First-principles data

Calculations on the (0 1 0) face of RbAgHgSe2 (C2/m, monoclinic) (8.8 Å film) with DFT-PBEsol yield an electron affinity (EA) of 3.07 eV. With PBEsol+DMFT, we obtain for the point defect V_Cr^× in Cr4ZnGaS8 (I-4m2, tetragonal) (28-atom cell) a largest lasting magnetic moment of any d shell in the paramagnetic regime of 3.113 μB and a largest instantaneous d-electron local moment of 3.334 μB.